First-principles data

r2SCAN + T-matrix and Boltzmann transport predicts that Pb on C's site in 3C-SiC (F-43m) (charge +3, 3 unpaired electrons, no free-carrier scattering) (remark: this method missed its lab check on dopants that give free carriers; the defect's scattering is probably a little low; leaves out scattering by the defect's spin or reorientation) has a κ$_{ph}$ (T = 300 K, n$_{def}$ = 1 × 10¹⁷ cm⁻³) of 502 W m⁻¹ K⁻¹, a lattice thermal conductivity κ$_{L}$ (300 K, 1e18 defects/cm³) of 480 W m⁻¹ K⁻¹, a phononic thermal conductivity at 300 K with 1 × 10¹⁹ defects per cubic centimetre of 368 W m⁻¹ K⁻¹ and a κ$_{latt}$(300 K) at a defect concentration of 1×10²⁰ cm⁻³ of 149 W m⁻¹ K⁻¹.